Task: estimate the PBEsol result for CdZn7 in Fm-3m.
Answer: volume 15 Å³/atom

Q: What does PET-OMat-S (machine-learned potential) give for TaAg2Al2Ge in I4/mmm (remark: doubtful: the cell is unstable against strain in DFT)?
A: The elastic constant C11 is 126.3 GPa, the elastic constant C12 is 121.0 GPa, the elastic constant C13 is 63.30 GPa, the elastic constant C33 is 144.6 GPa and the elastic constant C44 is -103.2 GPa.

Task: estimate the r²SCAN result for Pt3Rh3Al2 in Pmmm, orthorhombic.
Answer: energy of formation -0.6 eV/atom

Task: estimate the PET-OMAD-S (machine-learned potential) result for Ga5As4Sb in R-3m.
Answer: energy of formation 0.0 eV/atom

Task: estimate the r²SCAN result for YIr2Ge2 in P4/nmm, tetragonal.
Answer: volume 18 Å³/atom

Q: What does SevenNet-l3i5 (machine-learned potential) give for Ba3Ga4Sn2 in C2/m, monoclinic?
A: The lowest optical phonon at the zone centre (negative if imaginary) is 36.69 cm⁻¹.

Q: What does PBEsol+SOC give for CeIrAl4Si2 in P4/mmm, tetragonal (remark: doubtful: the average over energy may be far from the value at the Fermi level itself, and can even change the other way)?
A: The density of states within about 0.2 eV of the Fermi level is 1.012 states/eV per atom.

Task: estimate the PBEsol result for Ti5Al2CN2 in R-3m, rhombohedral.
Answer: energy of formation -1.2 eV/atom

Task: estimate the r²SCAN result for TaV2Ge2 in P4/mbm, tetragonal.
Answer: density of states within about 0.2 eV of the Fermi level 0.757 states/eV per atom

Q: What does r²SCAN give for SrLuAgSSe2 in Cmcm?
A: The density is 6.451 g/cm³, the mean distance to the nearest neighbour is 2.674 Å, the lattice constant a is 4.121 Å, the lattice constant b is 13.60 Å, the lattice constant c is 10.29 Å and the mean distance from the Lu site to its 6 nearest neighbours is 2.842 Å.

Task: estimate the r²SCAN result for In5N3As2 in I4/mmm, tetragonal (external pressure of 9 GPa).
Answer: lattice constant a 3.580 Å, lattice constant c 24.91 Å, density 7.968 g/cm³, mean distance to the nearest neighbour 2.335 Å, shortest distance from N to its first shell of neighbours 2.155 Å and longest distance from N to its first shell of neighbours 2.531 Å

Task: estimate the r²SCAN result for TaW3 in Immm, orthorhombic ((100) plane strained biaxially by +3%).
Answer: longest distance from W to its first shell of neighbours 2.841 Å and strain normal to the (100) plane -2.166 %